| Compound | Space group | Theory | γ_surf [J/m²] |
|---|---|---|---|
| Cu3S2 (100) surface | P-421m | r2SCAN | 0.55 |